First-principles data

Q: What does HSE03 give for the titanium molybdenum carbide TiMoC$_{2}$ [No. 160]?
A: The density of states N(E) averaged over approximately E$_{F}$ ± 0.2 eV is 0.041 states/eV per atom.

Task: estimate the DFT-r2SCAN result for Cu3 S4 Sb1 [No. 215] (+2.4% uniaxial strain along [111]).
Answer: density of states N(E) averaged over approximately E$_{F}$ ± 0.2 eV 0.246 states/eV per atom, total energy per atom referenced to zero strain 3.211 meV atom⁻¹ and axial stress under uniaxial loading (tensile positive) 2.248 GPa

Task: estimate the DFT-r2SCAN result for the Li-Ti-Cu compound LiTiCu$_{4}$ [No. 216].
Answer: density of states N(E) averaged over approximately E$_{F}$ ± 0.2 eV 0.715 states/eV per atom

Task: estimate the HISS result for the hafnium titanium carbide HfTi$_{3}$C$_{4}$ [No. 65].
Answer: density of states N(E) averaged over approximately E$_{F}$ ± 0.2 eV 0.083 states/eV per atom

Task: estimate the AM05 result for the Ta-Cr compound Ta$_{4}$Cr$_{3}$ [No. 191].
Answer: density of states N(E) averaged over approximately E$_{F}$ ± 0.2 eV 0.776 states/eV per atom

Q: What does DFT-HSE06 give for the Pt-Au compound Pt$_{3}$Au$_{2}$ [No. 164] (+3% biaxial strain in the (11-20) plane, other dimensions held)?
A: The density of states N(E) averaged over approximately E$_{F}$ ± 0.2 eV is 0.640 states/eV per atom, the total energy per atom referenced to zero strain is 37.21 meV atom⁻¹ and the direction-averaged in-plane stress σ$_{ip}$ (positive for tension) is 11.48 GPa.

Task: estimate the DFT-PBEsol result for CoAgTe4 [P2/m] (at 1 GPa).
Answer: density of states N(E) averaged over approximately E$_{F}$ ± 0.2 eV 0.543 states/eV per atom

Task: estimate the DFT-r2SCAN result for Ti2SiC [P63/mmc].
Answer: density of states N(E) averaged over approximately E$_{F}$ ± 0.2 eV 0.379 states/eV per atom

Q: What does rev-vdW-DF2 give for GeSc2STe3 [R3m] (+1% biaxial strain in the (0001) plane, other dimensions held)?
A: The density of states N(E) averaged over approximately E$_{F}$ ± 0.2 eV is 0.271 states/eV per atom.

Q: What does DFT-r2SCAN give for the manganese vanadium fluoride MnVF$_{6}$ [No. 148] (remark: doubtful: the run may have ended in a false, metastable or unconverged electronic or spin state)?
A: The density of states N(E) averaged over approximately E$_{F}$ ± 0.2 eV is 0.499 states/eV per atom and the spin polarization near E$_{F}$ is 100 %.

Task: estimate the DFT-HSE06 result for SrPtZn [P63/mmc] (remark: doubtful).
Answer: density of states N(E) averaged over approximately E$_{F}$ ± 0.2 eV 0.339 states/eV per atom

Task: estimate the DFT-HSE06 result for Na2HgBi [Cmcm] (remark: doubtful).
Answer: density of states N(E) averaged over approximately E$_{F}$ ± 0.2 eV 0.258 states/eV per atom

Task: estimate the TASK result for the W-Co compound WCo [No. 51] (+1.5% biaxial strain in the (001) plane, other dimensions held).
Answer: density of states N(E) averaged over approximately E$_{F}$ ± 0.2 eV 0.827 states/eV per atom and average Fermi velocity 3.954 10⁵ m/s

Q: What does DFT-PBEsol give for the Sc-Zn-Al compound Sc$_{3}$ZnAl$_{2}$ [No. 123]?
A: The density of states N(E) averaged over approximately E$_{F}$ ± 0.2 eV is 0.566 states/eV per atom, the Voigt–Reuss–Hill shear modulus is 47.51 GPa, the isotropic Young's modulus in the Voigt–Reuss–Hill (VRH) scheme is 119.6 GPa, the elastic stiffness coefficient c$_{11}$ is 113.1 GPa, the elastic stiffness coefficient c$_{12}$ is 63.53 GPa and the elastic stiffness coefficient c$_{13}$ is 73.10 GPa.

Q: What does DFT-PBEsol give for the Sc-Nb-Ru-Fe compound ScNbRuFe [No. 216]?
A: The density of states N(E) averaged over approximately E$_{F}$ ± 0.2 eV is 0.260 states/eV per atom, the average Fermi velocity is 3.245 10⁵ m/s, the Voigt–Reuss–Hill shear modulus is 87.96 GPa, the isotropic Young's modulus in the Voigt–Reuss–Hill (VRH) scheme is 230.1 GPa, the elastic stiffness coefficient c$_{11}$ is 364.1 GPa and the elastic stiffness coefficient c$_{12}$ is 117.5 GPa.

Q: What does DFT-PBEsol give for the V-Cu compound VCu [No. 65] (on the lattice of VIr)?
A: The density of states N(E) averaged over approximately E$_{F}$ ± 0.2 eV is 1.350 states/eV per atom, the average Fermi velocity is 1.861 10⁵ m/s, the isotropically averaged Drude plasma energy is 3.522 eV and the orientation-averaged ρλ product is 9.648 10⁻¹⁶ Ω m².

Task: estimate the LDA (VWN) result for the V-W-In compound V$_{2}$WIn [No. 123] (on the lattice of Ti2WIn).
Answer: density of states N(E) averaged over approximately E$_{F}$ ± 0.2 eV 1.116 states/eV per atom, average Fermi velocity 2.156 10⁵ m/s and largest atomic spin magnetic moment 0.000 Bohr magnetons

Task: estimate the DFT-PBEsol result for the La-Sc-Zn compound LaSc$_{2}$Zn [No. 123].
Answer: density of states N(E) averaged over approximately E$_{F}$ ± 0.2 eV 1.269 states/eV per atom, Voigt–Reuss–Hill shear modulus 30.38 GPa, isotropic Young's modulus in the Voigt–Reuss–Hill (VRH) scheme 75.40 GPa, elastic stiffness coefficient c$_{11}$ 93.25 GPa, elastic stiffness coefficient c$_{12}$ 30.64 GPa and elastic stiffness coefficient c$_{13}$ 38.54 GPa

Task: estimate the DFT-HSE06 result for CoRh2Pt [I-4m2] (on the lattice of RuRh2Pt).
Answer: density of states N(E) averaged over approximately E$_{F}$ ± 0.2 eV 0.599 states/eV per atom, spin polarization near E$_{F}$ 29.62 % and largest atomic spin magnetic moment 2.486 Bohr magnetons

Q: What does rev-vdW-DF2 give for the zirconium aluminum germanide ZrAl$_{2}$Ge [No. 139]?
A: The density of states N(E) averaged over approximately E$_{F}$ ± 0.2 eV is 0.426 states/eV per atom and the average Fermi velocity is 4.906 10⁵ m/s.

Q: What does DFT-PBEsol give for WV2Si6 [C222]?
A: The density of states N(E) averaged over approximately E$_{F}$ ± 0.2 eV is 0.467 states/eV per atom, the Voigt–Reuss–Hill shear modulus is 163.6 GPa, the isotropic Young's modulus in the Voigt–Reuss–Hill (VRH) scheme is 386.9 GPa, the Hill-averaged Poisson ratio is 0.183, the polycrystalline P-wave velocity is 8.014 km s⁻¹ and the S-wave velocity of the polycrystalline material is 4.994 km s⁻¹.

Q: What does DFT-HSE06 give for the Sc-Co compound Sc$_{4}$Co [No. 87] (+0.5% biaxial strain in the (100) plane)?
A: The density of states N(E) averaged over approximately E$_{F}$ ± 0.2 eV is 0.793 states/eV per atom, the total energy per atom referenced to zero strain is 0.030 meV atom⁻¹ and the direction-averaged in-plane stress σ$_{ip}$ (positive for tension) is 0.288 GPa.

Q: What does r2SCAN-L give for the magnesium gold antimonide MgAuSb [No. 216] (on the lattice of MgPtSb)?
A: The density of states N(E) averaged over approximately E$_{F}$ ± 0.2 eV is 0.133 states/eV per atom.

Task: estimate the DFT-HSE06 result for the cobalt zirconium tantalum silicide Co$_{4}$ZrTaSi$_{4}$ [No. 65] (+1.6% biaxial strain in the (001) plane, other dimensions held).
Answer: density of states N(E) averaged over approximately E$_{F}$ ± 0.2 eV 0.300 states/eV per atom, total energy per atom referenced to zero strain 10.83 meV atom⁻¹ and direction-averaged in-plane stress σ$_{ip}$ (positive for tension) 8.182 GPa

Task: estimate the HSEsol+SOC result for the scandium zirconium antimonide Sc$_{3}$ZrSb$_{2}$ [No. 115].
Answer: density of states N(E) averaged over approximately E$_{F}$ ± 0.2 eV 0.547 states/eV per atom

Task: estimate the BEEF-vdW result for the calcium lutetium selenide CaLuSe$_{2}$ [No. 166].
Answer: density of states N(E) averaged over approximately E$_{F}$ ± 0.2 eV 0.373 states/eV per atom, average Fermi velocity 6.177 10⁵ m/s, isotropically averaged Drude plasma energy 4.381 eV, ab-plane unscreened plasma frequency 4.710 eV, c-axis Drude plasma frequency 3.636 eV and orientation-averaged ρλ product 18.42 10⁻¹⁶ Ω m²

Q: What does DFT-HSE06 give for B1 Co1 Lu1 N1 [No. 129] (on the lattice of YCoBN)?
A: The density of states N(E) averaged over approximately E$_{F}$ ± 0.2 eV is 0.101 states/eV per atom.

Q: What does DFT (LDA) give for the Ca-Y-Rh compound CaYRh$_{2}$ [No. 123] (remark: doubtful)?
A: The density of states N(E) averaged over approximately E$_{F}$ ± 0.2 eV is 0.406 states/eV per atom and the average Fermi velocity is 6.190 10⁵ m/s.

Task: estimate the HSE12s result for Cu2Sb [P63/mmc].
Answer: density of states N(E) averaged over approximately E$_{F}$ ± 0.2 eV 0.295 states/eV per atom

Task: estimate the rVV10 result for S1 Ta6 Te3 [No. 38] (-3% uniaxial strain along [010]).
Answer: density of states N(E) averaged over approximately E$_{F}$ ± 0.2 eV 0.636 states/eV per atom and axial stress under uniaxial loading (tensile positive) -5.842 GPa

Task: estimate the DFT-PBEsol result for CoPdPt2N [P4/mmm].
Answer: density of states N(E) averaged over approximately E$_{F}$ ± 0.2 eV 1.241 states/eV per atom, spin polarization near E$_{F}$ -39.05 % and largest atomic spin magnetic moment 1.335 Bohr magnetons

Q: What does DFT (LDA) give for Mn2 S3 Te1 Zn2 [No. 6]?
A: The density of states N(E) averaged over approximately E$_{F}$ ± 0.2 eV is 0.307 states/eV per atom, the spin polarization near E$_{F}$ is 0.34 % and the largest atomic spin magnetic moment is 3.359 Bohr magnetons.